DFT results

Q: What does anisotropic Eliashberg theory in r²SCAN give for AgGaAl (F-43m) (spin-orbit: if heavy)?
A: The anisotropic Eliashberg Tc with the r2SCAN functional (incl. SOC correction, if any) is 2.4 K.

Q: What does anisotropic Eliashberg theory in r²SCAN give for Ti3N (P6322, hexagonal) (spin-orbit: if heavy)?
A: The anisotropic Eliashberg Tc with the r2SCAN functional (incl. SOC correction, if any) is 0.0 K.

Task: estimate the anisotropic Eliashberg theory in r²SCAN result for Y4RhAl12 (Im-3m, cubic).
Answer: anisotropic Eliashberg Tc with the r2SCAN functional (incl. SOC correction, if any) 0.0 K

Q: What does anisotropic Eliashberg theory in r²SCAN give for Be8BC3 (Pm-3m, cubic) (spin-orbit: if heavy)?
A: The anisotropic Eliashberg Tc with the r2SCAN functional (incl. SOC correction, if any) is 1.6 K.

Q: What does anisotropic Eliashberg theory in r²SCAN give for Mg3B4O (P-3m1) (spin-orbit: if heavy)?
A: The anisotropic Eliashberg Tc with the r2SCAN functional (incl. SOC correction, if any) is 33.9 K.

Q: What does anisotropic Eliashberg theory in r²SCAN give for LaNi5Ge2 (Immm, orthorhombic)?
A: The anisotropic Eliashberg Tc with the r2SCAN functional (incl. SOC correction, if any) is 0.0 K.

Task: estimate the anisotropic Eliashberg theory in r²SCAN result for Heusler Ru2VGa (spin-orbit: if heavy).
Answer: anisotropic Eliashberg Tc with the r2SCAN functional (incl. SOC correction, if any) 0.0 K

Task: estimate the anisotropic Eliashberg theory in r²SCAN result for ZrNb2C3 (P-3m1).
Answer: anisotropic Eliashberg Tc with the r2SCAN functional (incl. SOC correction, if any) 8.1 K

Q: What does anisotropic Eliashberg theory in r²SCAN give for LiAl3B8 (P6/mmm) (spin-orbit: if heavy)?
A: The anisotropic Eliashberg Tc with the r2SCAN functional (incl. SOC correction, if any) is 7.3 K.

Q: What does anisotropic Eliashberg theory in r²SCAN give for MgPdAs (F-43m, cubic) (spin-orbit: if heavy)?
A: The anisotropic Eliashberg Tc with the r2SCAN functional (incl. SOC correction, if any) is 3.1 K.

Q: What does anisotropic Eliashberg theory in r²SCAN give for LiAlB4 (P6/mmm) (spin-orbit: if heavy)?
A: The anisotropic Eliashberg Tc with the r2SCAN functional (incl. SOC correction, if any) is 23.0 K.

Task: estimate the anisotropic Eliashberg theory in r²SCAN result for AlTi4N5 (R-3m, rhombohedral) (spin-orbit: if heavy).
Answer: anisotropic Eliashberg Tc with the r2SCAN functional (incl. SOC correction, if any) 9.0 K